[DFT-r2SCAN] Zn4Cu3 (I4/mmm), +1.5% uniaxial strain along [110]: mean atomic volume = 12.8 Å³/atom
[HISS] Br4HgLi2 (Fmm2): computed bandgap energy = 4.27 eV
[DFT-HSE06] ordered Ti2InSn2.5Ge0.5 (Cm): computed bandgap energy = 0.00 eV
[DFT-PBEsol] Ta3C (Cmcm): mean atomic volume = 14.2 Å³/atom
[PBEsol+U] infinite-layer GdNiO2, at 8 gigapascals: net magnetic moment μ = 1.72 μ_B/atom
[PBEsol+D3(BJ)+SOC] ordered Sr0.5Ca0.5AuGa (P-3m1), -1% axial strain in the [0001] direction (remark: doubtful: the k-mesh, or the interpolation on it, may be too coarse): electronic density of states near the Fermi level (within about 0.2 eV) = 0.563 states/eV per atom
[rMGGAC] fcc Ar (Fm-3m), at 4 GPa: computed bandgap energy = 10.97 eV; vs lab value: Ar (fcc, Fm-3m) at ambient pressure: band gap = 14.2 eV
[PBEsol+D3] bismuth(III) telluride (Fdd2), +2% biaxial strain parallel to (100), zero out-of-plane strain: computed direct gap Eg,dir = 0.482 eV; vs lab value: unstrained Bi2Te3 (R-3m): smallest direct gap = 0.18 eV
[HSE06+D3(BJ)] C38H40Cl6N6O2S2 (P-1), at 2 GPa (remark: doubtful: the cell isn't fully relaxed): minimum optical phonon frequency ω_min at the Γ point (imaginary modes negative) = 33.96 1/cm
[DFT-PBEsol] Co4Au5In (P4/mmm), on the lattice of Co4Pt5In: net magnetic moment μ = 0.65 μ_B/atom
[DFT-PBEsol] ordered GeS0.25Se0.25Te0.5 (Fmm2): mean atomic volume = 23.9 Å³/atom
[DFT-PBEsol] Ag3CoSn4 (P-3m1): B0 = 88 GPa